Rh(EtCp)(chd) adsorbed on Rh(211) precovered with 7.9 NH per nm², 1.78 nm² cell, chd: 1,3-cyclohexadiene by rev-vdW-DF2 → net Bader charge on the adsorbate -0.04 e, work function change on adsorption 0.15 eV, highest harmonic wavenumber of the adsorbate 3144 cm-1
atomic Ir adsorbed on Ir(111) precovered with 3.9 N per nm², 1.03 nm² cell by rev-vdW-DF2 → net Bader charge on the adsorbate 0.34 e, work function change on adsorption -0.42 eV, highest harmonic wavenumber of the adsorbate 203 cm-1